Calculated properties

crystal	space group	functional	remark	E_form [eV per atom]	measured
antifluorite dilithium sulfide	#225	PBE	-	-1.4	formation enthalpy = -441.4 kJ/mol (298.15 K)
L11 NiCu	#166	PBEsol	-	0.0	-
β-quartz-type beryllium difluoride	-	PBE+D3(BJ)	doubtful: it includes the strain energy of another functional's geometry	-3.1	BeF2 (phase not stated): formation enthalpy = -1027 kJ/mol (298 K)
Cs2CdHgBr6	P-3m1	PBEsol	-	-1.3	-